## initially clean amorphous InGaZnO4 after adsorption of 12.0 HCl/nm², reaction HCl(g) → HCl(surface, split or whole), 1.16 nm² cell
RPBE//r2SCAN+rVV10 results
remark: not checked against measurements; a rebuilt layer, which a real surface needn't reach; one patch of a glass that a learned potential made
avg. reaction energy, zero to current coverage: -0.96 eV
coverage-averaged reaction energy, 7.7 nm⁻² → this coverage: -0.67 eV

## α-quartz SiO2(0001) with 9.7 geminal silanols per nm², after replacing 3.5 OH per nm² by Cl, reaction OH(surface) + 1/2 Cl2(g) → Cl(surface) + 1/2 O2(g) + 1/2 H2(g), 1.44 nm² cell
HSE06//r2SCAN+rVV10 results
remark: not checked against measurements
avg. reaction energy, zero to current coverage: 2.12 eV

## initially bare Si(100), with buckled dimers (p(2×2)), after adsorbing 6.8 F per nm², reaction HF(g) → F(surface) + 1/2 H2(g), 1.18 nm² cell
r2SCAN+rVV10 results
remark: this method missed its lab check on metals
avg. reaction energy, zero to current coverage: -2.06 eV

## Si0.5Ge0.5(100)-(2×1) precovered with 1 ML Cl (one per dimer atom), after adsorptive uptake of 19.6 O/nm², reaction H2O(g) → O(surface) + H2(g), 1.23 nm² cell
HSE06//r2SCAN+rVV10 results
remark: r2SCAN+rVV10 missed its lab check on metals; a rebuilt layer, which a real surface needn't reach; one random arrangement of the alloy
avg. reaction energy, zero to current coverage: -1.10 eV

## hydroxyl-covered β-Ga2O3(010) (5.8 bridging and 5.8 terminal OH/nm²) after OH-to-Br ligand exchange at 2.9 sites/nm², reaction OH(surface) + 1/2 Br2(g) → Br(surface) + 1/2 O2(g) + 1/2 H2(g), 1.37 nm² cell
HSE06//r2SCAN+rVV10 results
remark: not checked against measurements
avg. reaction energy, zero to current coverage: 1.42 eV

## initially bare Ge(100), with buckled dimers (p(2×2)), after adsorbing 18.8 O per nm², reaction H2O(g) → O(surface) + H2(g), 1.28 nm² cell
HSE06//r2SCAN+rVV10 results
remark: r2SCAN+rVV10 missed its lab check on metals; a rebuilt layer, which a real surface needn't reach
avg. reaction energy, zero to current coverage: 0.04 eV

## initially bare Al(100), after adsorbing 6.3 F per nm², reaction HF(g) → F(surface) + 1/2 H2(g), 1.27 nm² cell
rev-vdW-DF2//r2SCAN+rVV10 results
remark: r2SCAN+rVV10 missed its lab check; a rebuilt layer, which a real surface needn't reach
avg. reaction energy, zero to current coverage: -1.81 eV

## initially bare Cu(110), after adsorbing 16.7 H per nm², reaction H(g) → H(surface), 0.72 nm² cell
rev-vdW-DF2//r2SCAN+rVV10 results
remark: r2SCAN+rVV10 missed its lab check; a rebuilt layer, which a real surface needn't reach
avg. reaction energy, zero to current coverage: -2.51 eV

## initially bare MgO(100), after replacing 8.5 O per nm² by 2 F each, reaction O(surface) + 2 HF(g) → 2 F(surface) + H2O(g), 1.41 nm² cell
HSE06//r2SCAN+rVV10 results
remark: not checked against measurements; a rebuilt layer, which a real surface needn't reach
avg. reaction energy, zero to current coverage: -2.20 eV
coverage-averaged reaction energy, 5.7 nm⁻² → this coverage: -2.15 eV

## initially bare Mo(110), after adsorbing 1.2 H per nm², reaction H(g) → H(surface), 0.84 nm² cell
r2SCAN+rVV10 results
remark: this method missed its lab check
avg. reaction energy, zero to current coverage: -3.14 eV

## monolayer MoS2 with 2.9 S atoms per nm² each replaced by 2 O, reaction S(surface) + 2 H2O(g) → 2 O(surface) + H2S(g) + H2(g), 1.40 nm² cell
RPBE//r2SCAN+rVV10 results
remark: not checked against measurements; a rebuilt layer, which a real surface needn't reach; this coverage is unstable against its neighbours, or a lower structure was missed
avg. reaction energy, zero to current coverage: 3.01 eV
coverage-averaged reaction energy, 0.7 nm⁻² → this coverage: 3.02 eV

## TiN(111), with a full layer of O in the places of the next N, after adsorbing 12.9 Cl per nm², reaction HCl(g) → Cl(surface) + 1/2 H2(g), 0.93 nm² cell
rev-vdW-DF2//r2SCAN+rVV10 results
remark: not checked against measurements; a rebuilt layer, which a real surface needn't reach
avg. reaction energy, zero to current coverage: -0.31 eV